Simulation summary

With G0W0@ωB97X-D3(BJ)//ωB97X-D3(BJ), we obtain for gaseous Pd(allyl) (name: (allyl)palladium) (remark: not checked against measurements) an E<sub>B</sub> of occupied level 7 (numbered from the HOMO, degenerate levels grouped) of 10.2 eV, an E<sub>B</sub> of occupied level 8 (numbered from the HOMO, degenerate levels grouped) of 11.4 eV, an E<sub>B</sub> of occupied level 9 (numbered from the HOMO, degenerate levels grouped) of 11.7 eV, an E<sub>B</sub> of occupied level 10 (numbered from the HOMO, degenerate levels grouped) of 13.3 eV, an E<sub>B</sub> of occupied level 11 (numbered from the HOMO, degenerate levels grouped) of 14.7 eV and an E<sub>B</sub> of occupied level 12 (numbered from the HOMO, degenerate levels grouped) of 16.2 eV.
With G0W0@ωB97X-D3(BJ)//ωB97X-D3(BJ), we obtain for gaseous Cu(nacnac)(SMe2) (name: (dimethyl sulfide)(N,N'-dimethyl-2,4-pentanediiminato)copper) (remark: not checked against measurements) an E<sub>B</sub> of occupied level 7 (numbered from the HOMO, degenerate levels grouped) of 9.6 eV, an E<sub>B</sub> of occupied level 8 (numbered from the HOMO, degenerate levels grouped) of 10.0 eV, an E<sub>B</sub> of occupied level 9 (numbered from the HOMO, degenerate levels grouped) of 10.0 eV, an E<sub>B</sub> of occupied level 10 (numbered from the HOMO, degenerate levels grouped) of 10.7 eV, an E<sub>B</sub> of occupied level 11 (numbered from the HOMO, degenerate levels grouped) of 10.9 eV and an E<sub>B</sub> of occupied level 12 (numbered from the HOMO, degenerate levels grouped) of 12.1 eV.
Calculations on gaseous BH(OH) (name: hydrido(hydroxo)boron) with G0W0@ωB97X-D3(BJ)//ωB97X-D3(BJ) (remark: not checked against measurements) yield an E<sub>B</sub> of occupied level 7 (numbered from the HOMO, degenerate levels grouped) of 20.1 eV and an E<sub>B</sub> of occupied level 8 (numbered from the HOMO, degenerate levels grouped) of 33.0 eV.
Calculations on gaseous Al(NEtMe)2 (name: bis(ethylmethylamido)aluminium) with G0W0@ωB97X-D3(BJ)//ωB97X-D3(BJ) (remark: not checked against measurements) yield an E<sub>B</sub> of occupied level 7 (numbered from the HOMO, degenerate levels grouped) of 13.0 eV, an E<sub>B</sub> of occupied level 8 (numbered from the HOMO, degenerate levels grouped) of 13.8 eV, an E<sub>B</sub> of occupied level 9 (numbered from the HOMO, degenerate levels grouped) of 13.9 eV, an E<sub>B</sub> of occupied level 10 (numbered from the HOMO, degenerate levels grouped) of 14.2 eV, an E<sub>B</sub> of occupied level 11 (numbered from the HOMO, degenerate levels grouped) of 14.7 eV and an E<sub>B</sub> of occupied level 12 (numbered from the HOMO, degenerate levels grouped) of 15.5 eV.